Computed values

Y3Rh2Ir [P-3m1, trigonal]
functional: r²SCAN
absorption cross section per particle volume (C_abs/V) for a small sphere immersed in water, 400 to 700 nm: 25 μm²/μm³
absorption cross section per particle volume (C_abs/V) for a small sphere immersed in water, 700 to 1350 nm: 5.2 μm²/μm³

MgRuCuSn [F-43m, cubic]
functional: r²SCAN
bulk modulus K: 134 GPa

Rb3La2InO6 [C2/m, monoclinic]
functional: r²SCAN
average electron effective mass: 0.46 m_e

Ni6Zn5In [Immm]
functional: r²SCAN
CIELAB lightness L*: 79
colour parameter a*: 2
b*: 17
chroma in the CIE L*a*b* colour space: 17

SrSiF [R-3m, rhombohedral]
functional: r²SCAN
formation energy per atom: -2.28 eV per atom

Ti2VNi12Al [P-6m2, hexagonal]
functional: r²SCAN
ε2^inter(3 eV): 22
ε2^inter(5 eV): 8.3

VO2F [Cc, monoclinic]
functional: r2SCAN + SOC
r2SCAN gap with SOC: 2.16 eV

FeHf5Te3 [Pnma, orthorhombic]
functional: r²SCAN
total magnetic moment per atom: 0.13 μ_B/atom

La2WO6 [C2/c, monoclinic]
functional: r²SCAN
electron mass 25° off the c-axis: 2.6 m_e
me* (23° from [101]): 5.8 m_e
electron mass parallel to the b-axis: 13 m_e

ordered LaPdSb0.5As0.5 [P-6m2, hexagonal]
functional: r²SCAN
absorption cross section per particle volume (C_abs/V) for a small sphere immersed in water, 400 to 700 nm: 14 μm²/μm³
absorption cross section per particle volume (C_abs/V) for a small sphere immersed in water, 700 to 1350 nm: 2.2 μm²/μm³

MgNiGe [I4/mmm, tetragonal]
functional: r²SCAN
magnetization: 0.049 T
degree of spin polarisation at the Fermi energy: -43 %

Dy3InC [Pm-3m, cubic]
functional: r²SCAN
mean Bader atomic volume of dysprosium: 18.8 Å3
mean Bader atomic volume of indium: 43.7 Å3
mean Bader atomic volume of carbon: 17.9 Å3

TbPdGa [Pnma, orthorhombic]
functional: r²SCAN
absorption cross section per particle volume (C_abs/V) for a small sphere immersed in water, 400 to 700 nm: 23 μm²/μm³
absorption cross section per particle volume (C_abs/V) for a small sphere immersed in water, 700 to 1350 nm: 5.1 μm²/μm³

TbB3O6 [Pbcn, orthorhombic]
functional: r²SCAN
electron density-of-states effective mass: 1.1 m_e
effective density of states for electrons at T = 300 K: 2.7e+19 per cm³
energy separation to the next conduction band: 0.14 eV
hole eff. mass: 2.5 m_e
effective hole mass for density of states calculations: 4.2 m_e
effective density of states for holes at T = 300 K: 2.2e+20 per cm³

Cu7AlSe8 [C2, monoclinic]
functional: r²SCAN
number of electrons in occupied 3d states per Cu atom: 9.6
copper 3d band centre (filled states only, Fermi level at zero): -2.49 eV
number of electrons in occupied 3p states per Al atom: 1.7
number of electrons in occupied 4p states per Se atom: 4.7
selenium 4p band centre (filled states only, Fermi level at zero): -3.24 eV

Sr2YInTe5 [Cmc2_1, orthorhombic]
functional: r2SCAN+rVV10
electron density-of-states effective mass: 0.68 m_e
effective density of states for electrons at T = 300 K: 1.4e+19 per cm³
energy separation to the next conduction band: 0.27 eV
hole eff. mass: 1.1 m_e
effective hole mass for density of states calculations: 1.7 m_e
effective density of states for holes at T = 300 K: 5.5e+19 per cm³